DFT results

ωB97M-V//ωB97X-D3(BJ) predicts that gaseous MoCl2(PMe3) (name: dichloro(trimethylphosphine)molybdenum) (remark: a ground state's spin is unsure) has a weight of Mo-centered 4d orbitals in the relaxed anion's excess-electron orbital of 52 %, a weight of Cl-centered 3p orbitals in the relaxed anion's excess-electron orbital of 17 %, a weight of Mo-centered 5s orbitals in the relaxed anion's excess-electron orbital of 16 %, a residual weight of the relaxed anion's extra-electron orbital after projecting out the occupied free-atom shells of 9 % and a root-mean-square orbital radius r$_{rms}$ of the excess electron (relaxed anion) of 2.0 Å.
PBE0-D3(BJ)/SMD//B3LYP-D4 predicts that the aqueous oxidation of the Si-H bond of Si(SiH3)3-H (a cluster model of silicon) by H2O2 with HF (3 extra waters included explicitly, relative to the preassociated etchant at 1 M, single-step oxidation path) (remark: this method missed its lab check; the change with temperature is unreliable; B3LYP-D4 and ωB97M-V disagree, so the saddle may be misplaced) has a log10 of the Eyring rate constant per bond (s⁻¹) at 80 °C and 1 M preassociated etchant of -7.8.
PBEsol ΔSCF on r2SCAN+rVV10 geometries gives a C atom (in CO; bonded to O, and to Ni of the surface) of reacted Cr(CO)6 (split into C5CrO5 (on Al and Ni) and CO (on Ni)) on bare NiAl (110) substrate (areal coverage of 1.08 per square nanometer) (remark: its lab check passed, but had no case like this; other products may be lower) a C 1s binding energy (referenced to the Fermi level, calibrated to one measured line) of 286.18 eV.
r2SCAN meta-GGA gives the (0001)/(111)-oriented Os(hcp)/Cu(fcc) interface (bottom layer named first, 13:16 surface-cell coincidence, residual strain ≤ 1.2%, close-packed rows at 14° to those of the preceding crystal) (remark: an idealized interface) an Os–Cu interlayer distance (Os below, Cu above) of 2.28 Å and a d$_{min}$(Os–Cu) across the lower Os/upper Cu interface of 2.48 Å.
PBE0-D3(BJ)/SMD//B3LYP-D4 predicts that the aqueous cleavage of the Si-Si bond of SiH3-SiH3 (a cluster model of silicon) by water (helped by ethylenediamine) (associative attack at 1 molar etchant, with 3 more water molecules included explicitly) (remark: this method missed its lab check) has a ΔG‡ at 25 °C (maximum rise in G from the reactants or any prior minimum) of 66.5 kJ/mol and a base-10 logarithm of the per-bond Eyring rate in s⁻¹ at 25 °C and an etchant concentration of 1 mol L⁻¹ of 1.2.
rev-vdW-DF2//r2SCAN+rVV10 gives the reaction [C5H14NSi]* + Hf(OiPr)4 → OiPr* + [C5H14NSi]Hf(OiPr)3* (Hf(OiPr)4 = tetraisopropoxohafnium) at a full inhibitor layer of (dimethylamino)trimethylsilane (bound by SiMe3(NMe2) → SiC5H14N* + ½ H2; 1.9 per nm²) on bare Ru(0001) (1.57 nm² cell) (remark: not checked against measurements; an unconfirmed saddle) an apparent barrier (transition state vs. separated reactants) of 1.60 eV and an activation barrier relative to the adsorbed state of 1.80 eV.
PBEsol ΔSCF on r2SCAN+rVV10 geometries predicts that a Cl atom (bonded to Si and Co of the surface) of reacted TiCl4 (split into Cl3Ti (on Co and Si) and Cl (on Co and Si)) on adsorbate-free CoSi$_2$(111) cut to expose an intact Si-Co-Si sandwich layer (areal coverage of 0.91 per square nanometer) (remark: its lab check passed, but had no case like this; other products may be lower) has a Cl 2p3/2 binding energy (referenced to the Fermi level, calibrated to one measured line) of 198.98 eV.
ωB97X-D3(BJ) gives the reactant complex of the gas-phase reaction Si(CH3)3(NHSi(CH3)3) + Si(OH)3(Si(OH)3) → Si(CH3)3(Si(OH)3) + Si(CH3)3(NHSi(OH)3) (singlet; second reactant: a molecular model of an oxygen vacancy, which is an Si-Si bond; surface modeled: silica) a d(Si–N) for the bond formed by the reaction of 4.01 Å and a Si-N MBO (bond formed on reaction) of 0.00.